At the a mean-field microkinetic model on rev-vdW-DF2 (worse than guessing on published processes) level, thermal-mode ALD of CoSi, step 1 CoH(PF3)4, step 2 SiH4, step 3 H2, on the CoSi(100) growth surface with both Co and Si in the terminating layer (doses: 10 Pa for 2 s then 100 Pa for 10 s then 100 Pa for 10 s, with 5 s purges) (remark: this model missed its lab check; growth from the precursor alone may be false; some by-products' volatility is assumed; no growth of CoSi, with solid SiP favoured; that may be false, as this functional puts deposition too far uphill) shows a net growth per cycle of cobalt at a deposition temperature of 100 °C of 0.00 atoms/nm², a net growth per cycle of silicon at a deposition temperature of 100 °C of 0.00 atoms/nm², a net growth per cycle of cobalt at a deposition temperature of 200 °C of 0.00 atoms/nm², a net growth per cycle of silicon at a deposition temperature of 200 °C of 0.00 atoms/nm², a net growth per cycle of cobalt at a deposition temperature of 300 °C of 0.00 atoms/nm² and a net growth per cycle of silicon at a deposition temperature of 300 °C of 0.0097 atoms/nm². At the a mean-field microkinetic model on rev-vdW-DF2 (worse than guessing on published processes) level, CoSi2 ALD (thermal, substrate: Si-terminated CoSi2(111), pulse 1: Co(acetylacetonate)3, pulse 2: SiH2Cl2) (doses: 10 Pa for 2 s then 100 Pa for 10 s, with 5 s purges, acac: acetylacetonate) (remark: this model missed its lab check; growth from the precursor alone may be false; the model has no sink for the precursor's carbon, so any that stays limits growth; saturation is unsure, as dense layers rebuild the surface; no growth of CoSi2, with solid C favoured; that may be false, as this functional puts deposition too far uphill; not yet steady) shows a net growth per cycle of cobalt at a deposition temperature of 200 °C of 0.00 atoms/nm², a net growth per cycle of silicon at a deposition temperature of 200 °C of 0.0068 atoms/nm², a net growth per cycle of cobalt at a deposition temperature of 300 °C of 0.00 atoms/nm² and a net growth per cycle of silicon at a deposition temperature of 300 °C of 0.0056 atoms/nm².